Task: estimate the r²SCAN result for an O vacancy with added F near the interface of orthorhombic Hf0.5Zr0.5O2(100) on amorphous SiO2 (1.9 Å into the amorphous SiO2 from interface 1) (remark: one site in one model; not checked against measurements).
Answer: binding energy (positive if bound) relative to interstitial F 5.9 Å into the amorphous SiO2 (Fermi level at mid-gap of orthorhombic Hf0.5Zr0.5O2) 2.17 eV and binding energy (positive if bound) relative to interstitial F 5.9 Å into the amorphous SiO2 (Fermi level at the CBM of orthorhombic Hf0.5Zr0.5O2) 1.62 eV

Task: estimate the r²SCAN+rVV10 result for a free-standing (111) film of 6 cation layers cut from polar orthorhombic (Pca21) ZrO2 (polar axis c, with 1 × (OH⁻ added on the positive face and H⁺ added on the negative face) per 46 Å² cell) (remark: not checked against measurements).
Answer: mean bond length ⟨d⟩ between OH and its 2 cation neighbours on the face with negative bound charge 2.22 Å and average Bader charge qB of OH bridging 2 cations on the negatively polarised face -0.72 e

Task: estimate the r²SCAN ΔSCF result for the (Cd_Ga–Beᵢ) defect complex in alpha-gallium(III) nitride (charge +1, atom: N with 1 Be at 1.60 Å, 3 Ga at 1.98 Å and 1 Cd at 2.30 Å, 1.6 Å from the defect) (remark: such values missed their lab check).
Answer: change in nitrogen 1s binding energy from its perfect-crystal value 0.60 eV, initial-state component of the nitrogen 1s XPS chemical shift, referenced to the defect-free host 0.55 eV and ΔEB(N 1s) due to final-state effects (vs. the pristine host) 0.05 eV

Q: What does r²SCAN+rVV10 give for the band of the bend of CH bonded to two C and Mg (mixed with the C-C stretch of CH bonded to two C and Mg; the highest in wavenumber of 4 such; 2 modes per cell) at the reacting site after the step O-SiMe3* + MgCp2 → O-Mg(C5H5)* + Si(C5H5)Me3 (earlier: SiMe3(NMe2) binds at O-H and loses NMe2 as HNMe2) on hydroxylated α-cristobalite SiO₂(101) (single silanols, 4.9 OH/nm²) (cell area 1.6 nm²) (remark: not checked against measurements; the product may have lower forms)?
A: The integrated IR absorption intensity per cell, polarised along the surface normal is 1.6 km/mol.

Q: What does HSE06 ΔSCF on r²SCAN+rVV10 geometries give for a Cl atom (bonded to Al; accepting an H bond from O; one of 3 alike) of intact adsorbed AlCl3 on β-Si3N4(0001) with 6.0 OH and 6.0 NH per nm² (coverage 0.67 per nm²) (remark: not checked against measurements; the surface is metastable, as it has a lower form; a bond of the surface opens)?
A: The Cl 2p3/2 BE shift (reference: Cl attached to Al in AlCl₃ vapor) is -1.78 eV.

Q: What does harmonic transition-state theory on optB88-vdW//rev-vdW-DF2 give for the reaction Al(EtCp)* → Al* + (EtCp)* on Al-terminated NiAl(100) (remark: the same calculation in rev-vdW-DF2 missed its lab check on barriers; an adsorbate's ring lies on the surface, and has nearly left its metal; the barrier may be far too high, as the path may not begin at the reactant's lowest pose)?
A: The log10 kf(200 °C) in s⁻¹ is 8.0, the log10 kf(300 °C) in s⁻¹ is 9.1 and the log10 kf(400 °C) in s⁻¹ is 9.9.

Task: estimate the r²SCAN on r²SCAN+rVV10 geometries result for an O atom (in C5O5W; bonded to C; O-C 1.13 Å) of the adsorbed product of the step W(CO)6 → W(CO)5* + CO* on bare Pt(111) (coverage 0.94 per nm²) (remark: the program warned about the relaxation's electronic state; the product may have lower forms; a charge-transfer final state, so the main line may lie higher).
Answer: O Bader charge (core-hole state, incl. hole charge) -0.69 e and Bader electrons gained by the adsorbate upon core-hole creation (overestimates the charge transfer) 0.94

Q: What does r²SCAN+rVV10 give for Ge(110), with one H on each top Ge atom, after adsorbing 0.7 HF per nm² (1.36 nm² cell) (remark: a rebuilt layer, which a real surface needn't reach; from a provisional projection)?
A: The ⟨ICOHP⟩ of F–Ge bonds, added F bound to 1 Ge is -6.60 eV and the mean ICOBI per F–Ge bond, added F with 1 Ge neighbors is 0.63.

Task: estimate the r²SCAN+rVV10 with HSE06 band edges result for an Al_Pb center in clausthalite (lead(II) selenide) (using elemental reference phases for the atomic chemical potentials) (remark: not checked against measurements).
Answer: defect formation energy with EF halfway between the VBM and CBM 0.03 eV and favoured charge state with the Fermi energy at the middle of the band gap 1 e

Q: What does r²SCAN ΔSCF on r²SCAN+rVV10 geometries give for a surface Ga atom (bonded to 3 O, and to O of the adsorbate; level with the adsorbate-free surface's top heavy atom) beside reacted AlMe2(OiPr) (split into C4H10AlO (on Ga and O) and CH3 (on Ga)) on bare β-Ga₂O₃ (010) surface (adsorption density 0.73 nm⁻²) (remark: its lab check passed, but had no case like this; the surface is metastable, as it has a lower form; its calibration, in a metal, may not carry over; other products may be lower)?
A: The Ga 2p3/2 binding energy (referenced to the vacuum level of the adsorbate-free surface, calibrated to one measured line) is 1123.50 eV.

Q: What does PBEsol on HSE06 geometries give for the (F_O–Zr_Y) defect complex in bixbyite yttria (charge +1, spin 1/2, on the Y site with 6 O at a mean 2.28 Å, about C1 symmetry, nucleus: Zr with 5 O at 2.06 to 2.25 Å, part of the defect and with the most spin)?
A: The atomic spin population (Voronoi partitioning) is 0.411 electrons.

Task: estimate the harmonic transition-state theory on rev-vdW-DF2 result for the reaction HCOOH* → HCOO* + H* on Mo(110) precovered with 2.7 CH2CHCH2 per nm² (1.12 nm² cell) (remark: this method missed its lab check on clean surfaces' barriers; further bonds break past the saddle).
Answer: log10 kf(200 °C) in s⁻¹ 10.7, log10 kf(300 °C) in s⁻¹ 11.1, log10 kf(400 °C) in s⁻¹ 11.4 and log₁₀(k_−1/s⁻¹), reverse step, per site with θ = 1 for each reacting adsorbate, T = 300 °C -0.9

Task: estimate the LAK on r²SCAN geometries result for Ge-doped cubic BN (F-43m) with 6.25% of the B sites substituted (5.3×10²¹ cm⁻³) (periodically repeated neutral dopants, lattice constants fixed at the undoped r2SCAN values, no SOC) (remark: the same calculation in HSE06 missed its lab check; the Fermi level is uncertain).
Answer: Fermi energy EF above the valence-band maximum (VBM) 6.298 eV

Q: What does HSE06 on r²SCAN geometries give for an extra gallium atom in amorphous SiO₂ with an OH content of one group per six Si atoms (cell average, taking the minimum-energy configuration from each cell) (remark: not checked against measurements; the glass is a bond-switching model)?
A: The (3+/+) thermodynamic transition level above the valence band edge is 1.44 eV and the (+/0) thermodynamic transition level above the valence band edge is 5.46 eV.

Q: What does r²SCAN give for interstitial H in amorphous In2O3 (in cells of 150 atoms) (N = 150 atoms, sample 4) (remark: a learned potential made the glass; the activation energy is too high, to judge by measurements on In-Ga-Zn oxides)?
A: The long-range migration barrier from the lowest-energy site, charge state +1 is 1.28 eV.

Task: estimate the HSE06 on r²SCAN geometries result for an O atom (bonded to 2 In and 1 Zn; to 2 In and 2 Zn without the defect; 3.01 Å from the defect) at an O vacancy (charge 0; the missing O was bonded to 3 In; nearest metals In at 1.3 Å, In at 1.7 Å, In at 3.4 Å, Zn at 3.5 Å and In at 3.5 Å) in a-In-Zn-O (cation ratio In:Zn = 2:1) (remark: such values missed their lab check; a learned potential made the glass; the structure isn't a minimum in HSE06; it may ionize in a larger cell; includes a lasting rearrangement of the glass).
Answer: electric quadrupole coupling constant C_Q of the O-17 nucleus 3.81 MHz